## GaCo2Mn4Si in P-4m2, -1.2% (001) biaxial strain
DFT-PBEsol results
remark: doubtful
electronic density of states near the Fermi level (within about 0.2 eV): 0.515 states/eV per atom
degree of spin polarisation around EF: 90.32 %
maximum spin magnetic moment on a single atom: 2.591 Bohr magnetons
strain energy per atom: 2.566 meV/atom
half-trace of the in-plane stress tensor (compression negative): -3.216 GPa

## K2NiF4-type NiLa2O4
DFT (LDA) results
electronic density of states near the Fermi level (within about 0.2 eV): 0.243 states/eV per atom
degree of spin polarisation around EF: -21.88 %
maximum spin magnetic moment on a single atom: 0.630 Bohr magnetons
lab value: NiLa2O4 (phase not stated): ordered moment = 1.68 μB (for Ni, neutron diffraction)

## TaZr2S5Te in Cm, +0.5% (001) biaxial strain
vdW-DF2 results
electronic density of states near the Fermi level (within about 0.2 eV): 0.433 states/eV per atom

## Al3Co2W3 in P-62m
DFT (r2SCAN) results
electronic density of states near the Fermi level (within about 0.2 eV): 0.584 states/eV per atom
GH: 69.17 GPa
VRH-averaged elastic modulus E: 186.8 GPa
elastic constant C11: 252.4 GPa
elastic constant C12: 172.3 GPa
elastic constant C13: 157.4 GPa

## MoCrTi2 in P4/mmm
rMS-RPBEl results
electronic density of states near the Fermi level (within about 0.2 eV): 1.023 states/eV per atom
average band velocity magnitude at EF: 3.493 10⁵ m/s
degree of spin polarisation around EF: -22.41 %
maximum spin magnetic moment on a single atom: 2.592 Bohr magnetons

## TaPtSe2Te2 in P-3m1
HLE17 results
electronic density of states near the Fermi level (within about 0.2 eV): 0.431 states/eV per atom

## InAg2SbSe4 in I-4m2
DFT-PBEsol results
electronic density of states near the Fermi level (within about 0.2 eV): 0.270 states/eV per atom

## BiTi in P63/mmc, initial space group P63/mmc
DFT (LDA) results
electronic density of states near the Fermi level (within about 0.2 eV): 0.954 states/eV per atom

## Cu2Fe5V in I4/mmm
PBEsol+SOC results
remark: doubtful
electronic density of states near the Fermi level (within about 0.2 eV): 0.998 states/eV per atom
maximum spin magnetic moment on a single atom: 2.260 Bohr magnetons
maximum on-site orbital magnetic moment (absolute value): 0.057 Bohr magnetons

## AlGaRh2Hf2 in P-6m2, keeping the Ti2Rh2GaAl lattice
DFT (r2SCAN) results
electronic density of states near the Fermi level (within about 0.2 eV): 0.444 states/eV per atom

## Hf3Sb2 in R-3m
DFT (r2SCAN) results
electronic density of states near the Fermi level (within about 0.2 eV): 0.712 states/eV per atom

## RuLaGe2 in P21/m
MS-B86bl results
electronic density of states near the Fermi level (within about 0.2 eV): 0.379 states/eV per atom